1. activated complex of the gas-phase reaction in which SiH$_{2}$Cl$_{2}$ silylates TaBr$_{5}$ to yield Ta(SiHCl$_{2}$)Br$_{4}$ and HBr, on the S = 0 spin surface: ωB97X-D3(BJ) length of the breaking Ta–Br bond 2.84 Å, MBO(Ta–Br) for the breaking bond 0.48, length of the breaking H–Si bond 2.05 Å, MBO(H–Si) for the breaking bond 0.11, length of the forming Ta–Si bond 2.74 Å, Mayer bond order between the bond-forming Ta and Si atoms 0.77
2. post-reaction complex of the ligand exchange TaBr$_{5}$ + Al(CH$_{3}$)$_{3}$ → Ta(CH$_{3}$)Br$_{4}$ + Al(CH$_{3}$)$_{2}$Br in the gas phase, multiplicity = 1: ωB97X-D3(BJ) scissile Ta–Br bond distance 2.74 Å, Ta-Br Mayer bond order (bond broken by the reaction) 0.54, scissile Al–C bond distance 5.26 Å, Al-C Mayer bond order (bond broken by the reaction) 0.00, r(Ta–C) for the bond made in the reaction 2.13 Å, bond order (Mayer) of the Ta–C bond formed on going from reactants to products 1.18
3. gas-phase protonolysis TS for TaBr$_{5}$ + N$_{2}$H$_{4}$ → Ta(NH$_{2}$NH)Br$_{4}$ + HBr, reaction step 2 of 2 on the singlet potential energy surface: ωB97X-D3(BJ) scissile Ta–Br bond distance 4.52 Å, Ta-Br Mayer bond order (bond broken by the reaction) 0.03, scissile H–N bond distance 1.40 Å, H-N Mayer bond order (bond broken by the reaction) 0.27, r(Ta–N) for the bond made in the reaction 2.08 Å, bond order (Mayer) of the Ta–N bond formed on going from reactants to products 1.35